First-principles data

Task: estimate the DFT-PBEsol result for a (101) slab of IrCoGe4 (iridium cobalt germanide) (P4/mmm) (thickness t = 13.3 Å).
Answer: density of states within about 0.2 eV of the Fermi level 0.479 states/eV per atom

Task: estimate the hybrid DFT (HSE06) result for the (11-20) surface of Ag2GaAl4 (R-3m) (4.5 Å film).
Answer: density of states within about 0.2 eV of the Fermi level 0.294 states/eV per atom